{"compound": "two-atom system of uncharged Kr and Ir in free space", "system": "CM-frame energies, classical scattering off the repulsive wall of the lowest electronic state found", "method": "scalar-relativistic LDA", "remark": "not checked against measurements", "σm at 100 eV [Å²]": 4.90, "σm at 300 eV [Å²]": 3.22, "σm at 1000 eV [Å²]": 1.85, "σm at 3000 eV [Å²]": 1.02}
{"compound": "two-atom system of uncharged H and Mn in free space", "system": "CM-frame energies, classical scattering off the repulsive wall of the lowest electronic state found", "method": "scalar-relativistic PBE0", "remark": "not checked against measurements", "σm at 100 eV [Å²]": 0.765, "σm at 300 eV [Å²]": 0.353, "σm at 1000 eV [Å²]": 0.119, "σm at 3000 eV [Å²]": 0.0335}
{"compound": "two-atom system of uncharged B and Cr in free space", "system": "CM-frame energies, classical scattering off the repulsive wall of the lowest electronic state found", "method": "scalar-relativistic r²SCAN", "remark": "not checked against measurements", "σm at 100 eV [Å²]": 1.78, "σm at 300 eV [Å²]": 1.00, "σm at 1000 eV [Å²]": 0.426, "σm at 3000 eV [Å²]": 0.169}
{"compound": "an isolated pair of neutral P and Lu atoms", "system": "lowest electronic state found, classical scattering by the repulsive part of the potential, by centre-of-mass energy", "method": "scalar-relativistic MP2", "remark": "not checked against measurements; less sure, as one determinant describes the pair poorly", "σm at 100 eV [Å²]": 3.93, "σm at 300 eV [Å²]": 2.43, "σm at 1000 eV [Å²]": 1.26}
{"compound": "two-atom system of uncharged Ga and Rb in free space", "system": "CM-frame energies, classical scattering off the repulsive wall of the lowest electronic state found", "method": "scalar-relativistic LDA", "remark": "not checked against measurements", "σm at 100 eV [Å²]": 4.21, "σm at 300 eV [Å²]": 2.53, "σm at 1000 eV [Å²]": 1.40, "σm at 3000 eV [Å²]": 0.731}
{"compound": "two-atom system of uncharged Ca and Hf in free space", "system": "CM-frame energies, classical scattering off the repulsive wall of the lowest electronic state found", "method": "scalar-relativistic Hartree-Fock", "remark": "not checked against measurements", "σm at 100 eV [Å²]": 4.44, "σm at 300 eV [Å²]": 2.67, "σm at 1000 eV [Å²]": 1.43, "σm at 3000 eV [Å²]": 0.746}
{"compound": "two-atom system of uncharged Zn and Zr in free space", "system": "CM-frame energies, classical scattering off the repulsive wall of the lowest electronic state found", "method": "scalar-relativistic CCSD(T)", "remark": "not checked against measurements; less sure, as one determinant describes the pair poorly", "σm at 100 eV [Å²]": 4.10, "σm at 300 eV [Å²]": 2.51, "σm at 1000 eV [Å²]": 1.40, "σm at 3000 eV [Å²]": 0.747}
{"compound": "two-atom system of uncharged Li and Ga in free space", "system": "CM-frame energies, classical scattering off the repulsive wall of the lowest electronic state found", "method": "scalar-relativistic r²SCAN", "remark": "not checked against measurements", "σm at 100 eV [Å²]": 1.62, "σm at 300 eV [Å²]": 0.821, "σm at 1000 eV [Å²]": 0.324, "σm at 3000 eV [Å²]": 0.124}
{"compound": "two-atom system of uncharged Na and Tl in free space", "system": "CM-frame energies, classical scattering off the repulsive wall of the lowest electronic state found", "method": "scalar-relativistic r²SCAN", "remark": "not checked against measurements", "σm at 100 eV [Å²]": 3.94, "σm at 300 eV [Å²]": 2.37, "σm at 1000 eV [Å²]": 1.21, "σm at 3000 eV [Å²]": 0.599}
{"compound": "two-atom system of uncharged Ca and Mn in free space", "system": "CM-frame energies, classical scattering off the repulsive wall of the lowest electronic state found", "method": "scalar-relativistic LDA", "remark": "not checked against measurements", "σm at 100 eV [Å²]": 2.99, "σm at 300 eV [Å²]": 1.80, "σm at 1000 eV [Å²]": 0.967, "σm at 3000 eV [Å²]": 0.463}
{"compound": "an isolated pair of neutral Be and Pb atoms", "system": "lowest electronic state found, classical scattering by the repulsive part of the potential, by centre-of-mass energy", "method": "scalar-relativistic PBE0", "remark": "not checked against measurements", "σm at 100 eV [Å²]": 2.75, "σm at 300 eV [Å²]": 1.53, "σm at 1000 eV [Å²]": 0.698, "σm at 3000 eV [Å²]": 0.304}
{"compound": "two-atom system of uncharged Mo and Re in free space", "system": "CM-frame energies, classical scattering off the repulsive wall of the lowest electronic state found", "method": "scalar-relativistic LDA", "remark": "not checked against measurements", "σm at 100 eV [Å²]": 4.61, "σm at 300 eV [Å²]": 3.19, "σm at 1000 eV [Å²]": 1.92, "σm at 3000 eV [Å²]": 1.08}
{"compound": "two-atom system of uncharged N and Zr in free space", "system": "CM-frame energies, classical scattering off the repulsive wall of the lowest electronic state found", "method": "scalar-relativistic ωB97M-V", "remark": "not checked against measurements", "σm at 100 eV [Å²]": 2.49, "σm at 300 eV [Å²]": 1.53, "σm at 1000 eV [Å²]": 0.730, "σm at 3000 eV [Å²]": 0.322}
{"compound": "two-atom system of uncharged Ne and Ta in free space", "system": "CM-frame energies, classical scattering off the repulsive wall of the lowest electronic state found", "method": "scalar-relativistic MP2", "remark": "not checked against measurements", "σm at 100 eV [Å²]": 3.25, "σm at 300 eV [Å²]": 1.93, "σm at 1000 eV [Å²]": 1.02, "σm at 3000 eV [Å²]": 0.508}
{"compound": "two-atom system of uncharged Pd and I in free space", "system": "CM-frame energies, classical scattering off the repulsive wall of the lowest electronic state found", "method": "scalar-relativistic ωB97M-V", "remark": "not checked against measurements", "σm at 100 eV [Å²]": 5.36, "σm at 300 eV [Å²]": 3.54, "σm at 1000 eV [Å²]": 2.00, "σm at 3000 eV [Å²]": 1.09}
{"compound": "two-atom system of uncharged Zn and Pt in free space", "system": "CM-frame energies, classical scattering off the repulsive wall of the lowest electronic state found", "method": "scalar-relativistic r²SCAN", "remark": "not checked against measurements", "σm at 100 eV [Å²]": 4.51, "σm at 300 eV [Å²]": 2.92, "σm at 1000 eV [Å²]": 1.66, "σm at 3000 eV [Å²]": 0.938}
{"compound": "two-atom system of uncharged Ni and In in free space", "system": "CM-frame energies, classical scattering off the repulsive wall of the lowest electronic state found", "method": "scalar-relativistic r²SCAN", "remark": "not checked against measurements", "σm at 100 eV [Å²]": 4.32, "σm at 300 eV [Å²]": 2.73, "σm at 1000 eV [Å²]": 1.47, "σm at 3000 eV [Å²]": 0.792}
{"compound": "two-atom system of uncharged As and Tc in free space", "system": "CM-frame energies, classical scattering off the repulsive wall of the lowest electronic state found", "method": "scalar-relativistic MP2", "remark": "not checked against measurements; less sure, as one determinant describes the pair poorly", "σm at 100 eV [Å²]": 4.41, "σm at 300 eV [Å²]": 2.80, "σm at 1000 eV [Å²]": 1.50, "σm at 3000 eV [Å²]": 0.810}
{"compound": "an isolated pair of neutral Cl and Sr atoms", "system": "lowest electronic state found, classical scattering by the repulsive part of the potential, by centre-of-mass energy", "method": "scalar-relativistic r²SCAN", "remark": "not checked against measurements", "σm at 100 eV [Å²]": 4.25, "σm at 300 eV [Å²]": 2.47, "σm at 1000 eV [Å²]": 1.18, "σm at 3000 eV [Å²]": 0.561}
{"compound": "an isolated pair of neutral Ni and As atoms", "system": "lowest electronic state found, classical scattering by the repulsive part of the potential, by centre-of-mass energy", "method": "scalar-relativistic PBE0", "remark": "not checked against measurements", "σm at 100 eV [Å²]": 3.55, "σm at 300 eV [Å²]": 2.29, "σm at 1000 eV [Å²]": 1.25, "σm at 3000 eV [Å²]": 0.631}
{"compound": "two-atom system of uncharged Ne and Cl in free space", "system": "CM-frame energies, classical scattering off the repulsive wall of the lowest electronic state found", "method": "scalar-relativistic LDA", "remark": "not checked against measurements", "σm at 100 eV [Å²]": 2.28, "σm at 300 eV [Å²]": 1.30, "σm at 1000 eV [Å²]": 0.597, "σm at 3000 eV [Å²]": 0.237}
{"compound": "two-atom system of uncharged Se and Pb in free space", "system": "CM-frame energies, classical scattering off the repulsive wall of the lowest electronic state found", "method": "scalar-relativistic MP2", "remark": "not checked against measurements", "σm at 100 eV [Å²]": 5.13, "σm at 300 eV [Å²]": 3.34, "σm at 1000 eV [Å²]": 1.92}
{"compound": "an isolated pair of neutral Mg and Te atoms", "system": "lowest electronic state found, classical scattering by the repulsive part of the potential, by centre-of-mass energy", "method": "scalar-relativistic CCSD(T)", "remark": "not checked against measurements; the basis may hold a barely bound electron too tightly", "σm at 3000 eV [Å²]": 0.545}
{"compound": "two-atom system of uncharged V and La in free space", "system": "CM-frame energies, classical scattering off the repulsive wall of the lowest electronic state found", "method": "scalar-relativistic CCSD(T)", "remark": "not checked against measurements; less sure, as one determinant describes the pair poorly", "σm at 100 eV [Å²]": 4.38, "σm at 300 eV [Å²]": 2.76, "σm at 1000 eV [Å²]": 1.48, "σm at 3000 eV [Å²]": 0.774}